Simulation summary

r²SCAN+U predicts that CaCoF4 (I41/a) (remark: elastically unstable) has an elastic constant (C11) of 126 GPa, an elastic constant (C12) of 66.4 GPa, an elastic constant (C13) of 34.4 GPa, an elastic constant (C33) of 115 GPa, an elastic constant (C44) of 17.4 GPa and an elastic constant (C66) of -54.9 GPa. r2SCAN gives CaCuP2O7 (P-1) an elastic constant (C24) of 7.5 GPa, an elastic constant (C25) of -1.3 GPa, an elastic constant (C26) of 23.9 GPa, an elastic constant (C34) of 4.2 GPa, an elastic constant (C35) of -15.3 GPa and an elastic constant (C36) of -6.9 GPa.